Calculated properties

Formula  Space group  System  Method  Remark  Result
wet-etch step in which HF in water breaks the Si-O bond of the SiO₂ cluster model Si(OH)F₂-OSiH₃  -  A-type (associative) path, +1 explicit H2O, 1 M etchant  DLPNO-CCSD(T)/CBS//B3LYP-D4 plus ωB97M-V/SMD solvation  this method missed its lab check  ΔG(INT3, adduct) vs. separated reactants at 25 °C 31.6 kJ mol⁻¹; ΔGPC relative to isolated reactants (T = 25 °C) 21.8 kJ mol⁻¹
Al/Ru-terminated RuAl(110) with one outermost Al atom replaced by Hf  -  -  rev-vdW-DF2  this method missed its lab check on pure metals  formation energy of substitutional Hf on the Al site (referenced to the elemental solids) -0.55 eV; ΔE_seg (this site minus the equivalent site at 4.2 Å depth) -0.13 eV
c-indium oxide  -  Pd-for-In substitution, charge 0, spin 1/2, on the In site with 6 O at a mean 2.18 Å, about Ci symmetry, nucleus: In with 6 O at 2.13 to 2.23 Å, 3.32 Å from the atom with the most spin, mean of 2 alike  PBEsol on HSE06 geometries  rough, as it's sensitive to the k-mesh; the isotropic part lacks core polarization  isotropic part of the ¹¹⁵In hyperfine interaction -10.3 MHz; anisotropic ¹¹⁵In hyperfine interaction constant b (A∥ = a + 2b) 0.15 MHz
ZB gallium arsenide  -  N-for-As substitution paired with an interstitial H atom, charge 0, C3v symmetry, local vibrational mode: the 3rd highest of 4, 2-fold degenerate  HSE06 at r2SCAN's lattice  -  vibrational wavenumber in the harmonic approximation using a cell with 64 sites and a single k point 457 cm⁻¹
fully dehydroxylated α-quartz SiO₂(0001) surface terminated by siloxane bridges  -  reaction H2 → H* + H* (dissociative adsorption), periodic cell with a 1.44 nm² cross section  rev-vdW-DF2//r2SCAN+rVV10  r2SCAN+rVV10 missed its lab check on barriers; another bond may react more easily; may be largely strain  barrier height ΔE‡ referenced to the adsorbed reactant state 3.18 eV; energy of the transition state with respect to the infinitely separated reactants 3.13 eV; reverse activation energy 0.75 eV
bare (0001)-oriented cobalt surface  -  intact adsorbed (benzene)(1,3-cyclohexadiene)ruthenium, surface coverage 1.19 nm⁻²  r2SCAN on r2SCAN+rVV10 geometries  partly dissociated, with a bond stretched by over 18%  adsorbate-modified work function 3.31 eV
A-type lanthanum oxide  -  vanadium-for-La substitution, charge 0, spin 1, about C3v symmetry, nucleus: V with 4 O at 1.91 to 1.97 Å, part of the defect and with the most spin  HSE06 hybrid DFT  transition-metal guests' couplings missed their lab check; the orbital term is left out, and may be large  Fermi contact contribution to the ⁵¹V hyperfine coupling -124 MHz; dipolar ⁵¹V hyperfine coupling T (A∥ = a_iso + 2T) 50.0 MHz
gas-phase TaH₃Br₂···SiH₄ adduct formed prior to ligand exchange to TaH₄Br and SiH₃Br  -  singlet state  ωB97X-D3(BJ)  -  entropy change from the isolated reactants at 298 K and 1 bar -160.1 J/(mol K); d(Ta–Si) of the additional bond between the reactants 2.61 Å; Mayer bond order (MBO) of the additional Ta–Si bond linking the reactants 0.54; d(Ta–H) of the additional bond between the reactants 2.05 Å; Mayer bond order (MBO) of the additional Ta–H bond linking the reactants 0.24; d(H–Si) of the additional bond between the reactants 2.06 Å
clean monoclinic HfO₂(001) surface  -  surface O atom (bonded to 2 Hf, and to C of the adsorbate; 0.2 Å below the adsorbate-free surface's top heavy atom) beside intact adsorbed CO2, surface coverage 0.95 nm⁻²  HSE06 ΔSCF on r2SCAN+rVV10 geometries  its lab check passed, but had no case like this; the surface is metastable, as it has a lower form  O 1s binding energy (referenced to the vacuum level of the adsorbate-free surface, calibrated to one measured line) 538.13 eV; ΔBE(O 1s) vs. the substrate peak 2.09 eV
otherwise H-passivated Ge(001)-2×1 surface  -  reaction SiH3CH3(g) → SiH2CH3* + H* (dissociative adsorption; SiH2CH3 goes to the Ge atom and H to the Sn atom) at the two atoms of one dimer (bare Ge and bare Sn), 2.56 nm² slab cell  HSE06-D3(BJ)//r2SCAN+rVV10  not checked against measurements  pre-reaction adsorption energy, negative when bound -0.62 eV; reaction energy relative to the separated reactants -1.53 eV
rhombohedral Bi2Te3  R-3m  Ir on Bi's site  HSE06 hybrid DFT  -  nearest-neighbour Ir–Te distance, charge state 0 2.68 Å; Δr(Ir) from the lattice site, q = 0 0.33 Å
free-standing (1̄11) slab of monoclinic (P21/c) Hf₀.₅Zr₀.₅O₂ with 6 cation layers  -  Hf and Zr in alternate planes, 2×1 cell, bare, doped with 1 Si for Hf per 88 Å² cell, dopants in the outermost cation layer  one-shot HSE06 on r2SCAN+rVV10 orbitals and geometries  the same calculation in r2SCAN+rVV10 missed its lab check  energy of segregation from the middle of the slab (negative if exothermic) -1.339 eV per Si
MgZnSe₂  P4̄m2  Bi-for-Zn substitution, chemically ordered alloy  r2SCAN+rVV10  -  nearest-neighbour Bi–Se distance, charge state 0 2.78 Å; Δr(Bi) from the lattice site, q = 0 0.71 Å; nearest-neighbour Bi–Se distance, charge state -1 2.82 Å; Δr(Bi) from the lattice site, q = -1 0.91 Å
otherwise hydrogen-terminated Si(111) surface  -  reaction I* + H* → HI(g) (recombinative desorption) at two neighbouring top atoms (Si-I and Ge-H), 1.15 nm² slab cell  HSE06-D3(BJ)//r2SCAN+rVV10  not checked against measurements  ΔE_rxn (separated products) 3.18 eV
a-Ga-Zn-O (cation ratio Ga:Zn = 1:2)  -  O atom (bonded to 4 Zn; 2.87 Å from the defect) at an O vacancy (charge 0; the missing O was bonded to 4 Zn; nearest metals Zn at 1.4 Å, Zn at 1.4 Å, Zn at 1.7 Å, Zn at 3.1 Å and Zn at 3.4 Å)  r2SCAN meta-GGA  such values missed their lab check; a learned potential made the glass  nuclear quadrupole coupling constant C_Q of ¹⁷O 1.97 MHz; quadrupolar asymmetry parameter ηQ 0.40
Si–Ge bond-breaking reaction in the etching of SiGe by aqueous HF₂⁻ with NH₄⁺, modeled by the SiH(GeH₃)₂-GeH₃ cluster  -  1 M pre-complexed etchant, +3 explicit H2O, associative route  r2SCAN-D4/SMD//B3LYP-D4  this method missed its lab check; ωB97M-V's barriers for Ge and SiGe are far above those from measured etch rates  free energy of activation ΔG_act (25 °C, max. rise from reactants or any prior minimum) 98.2 kJ mol⁻¹; base-10 logarithm of the per-bond Eyring rate in s⁻¹ at 25 °C and a pre-associated etchant concentration of 1 mol L⁻¹ -4.4
ZnF₂(110) facet  -  ligand transfer F* + HCOOH → HCOO* + HF, which hands HCOO to a top Zn atom (originally bonded to 5 F), lateral cell area of 1.65 nm²  transition-state theory on r2SCAN+rVV10  this method missed its lab check on barriers; the products lie above the transition state  log10 of the first-order rate constant in s⁻¹ for reaction of the adsorbed reactant at 150 °C 2.9; log10 of the first-order rate constant in s⁻¹ for reaction of the adsorbed reactant at 250 °C 4.6; log10 of the first-order rate constant in s⁻¹ for reaction of the adsorbed reactant at 350 °C 5.7
monoclinic zirconia  -  Ga-for-Zr substitution paired with a N-for-O substitution, charge +1, spin 1/2, on the O site with 3 Zr at a mean 2.09 Å, about C1 symmetry, nucleus: Ga with 4 O at 1.85 to 2.17 Å and 1 N at 1.93 Å, part of the defect, 1.93 Å from the atom with the most spin  PBEsol on HSE06 geometries  this charge is never the stable one  ⁶⁹Ga quadrupole coupling constant -24.1 MHz; net spin within the atom's Voronoi cell -0.002 electrons
Al(C₂H₅)₃ + CH₃CH₂OH → Al(CH₃CH₂O)(C₂H₅)₂ + C₂H₆ (gas-phase protonolysis)  -  -  ωB97X-D3(BJ)  -  new Al–O bond length in the first product 1.70 Å; MBO(Al–O) for the new bond in the first product 1.14; Hirshfeld charge of Al in the first product 0.60 e; newly formed H–C bond distance in product 2 1.10 Å; Mayer bond index for the H-C bond formed in the second product 0.98
MoF₃* → MoF₂* + F* on the Si-terminated (101̄1) surface of hexagonal MoSi₂  -  -  harmonic transition-state theory on optB88-vdW//rev-vdW-DF2  the same calculation in rev-vdW-DF2 missed its lab check on barriers; the surface itself rearranges; a bond is so stretched that an adsorbate may be little more than its pieces; the saddle has no imaginary mode on a rigid slab; the path may not begin at the reactant's pose  decadic logarithm of the forward rate coefficient in s⁻¹ at 200 °C 9.7; decadic logarithm of the forward rate coefficient in s⁻¹ at 300 °C 10.2; decadic logarithm of the forward rate coefficient in s⁻¹ at 400 °C 10.5
a-In-Zn-O (cation ratio In:Zn = 1:3)  -  O atom (bonded to 3 In and 1 Zn; to 2 In and 2 Zn without the defect; 2.99 Å from the defect) at an O vacancy holding two H (charge 0; as two H on metals; the missing O was bonded to 3 In and 1 Zn; nearest metals In at 1.7 Å, Zn at 2.3 Å, In at 2.4 Å, In at 2.7 Å and In at 3.6 Å)  LAK on r2SCAN geometries  such values missed their lab check; a learned potential made the glass  nuclear quadrupole coupling constant C_Q of ¹⁷O 2.46 MHz
Mn_4 cluster supported on a MoTe₂ monolayer  -  lowest-energy geometry found, no chemical reaction with the support  DFT (PBEsol)  the same calculation in r2SCAN+rVV10 missed its lab check; an atom lies within the surface; includes the cost of raising sunken adatoms to the surface; rests on an intact structure that is metastable against reacting with the surface  Eb = [n E_adatom/slab − E_cluster/slab − (n − 1) E_slab]/n -1.31 eV; energy cost of splitting off one atom as an isolated adatom -2.10 eV
regular Si-O bond near the interface of HfSiO₄ on Si(001)  -  0.1 Å into the Si from interface 1, the upper (001) face of Si against HfSiO4, total charge 0, reaction: Si-O + HF → Si-F + H-O  RPBE  one path at one site in one model; no saddle lies above both ends; not checked against measurements  apparent reaction barrier measured from the isolated neutral site and gaseous HF 1.87 eV
CHOH(ads) on Ru(101̄5) at a preadsorbed TMM coverage of 2.2 nm⁻²  -  1.35 nm² cell, tmm: trimethylenemethane  rev-vdW-DF2  the layer rearranges into a lower form than its reference; the layer has a lower arrangement that the search missed; the search may have missed a lower arrangement of the layer  smallest bond length between C of the adsorbate and Ru of the surface 2.04 Å; d_C–H of the adsorbed species 1.11 Å; d_C–O of the adsorbed species 1.39 Å; d_O–H of the adsorbed species 0.99 Å